Calculated properties

## atomic N on Cl/Ge(100)-(2×1) with a single Cl bonded to every dimer atom, adsorbate density 0.78 nm^-2
r2SCAN+rVV10 results
remark: distant slab atoms move, so it may depend on the cell's size; a bond of the surface opens
shortest N-Ge bond length between adsorbate and surface: 1.89 Å